Formula, Space group, Functional, "Resistivity × MFP, worst axis [×10⁻¹⁶ Ω m²]"
HfPd12Au6, R-3, DFT-r2SCAN, 27.6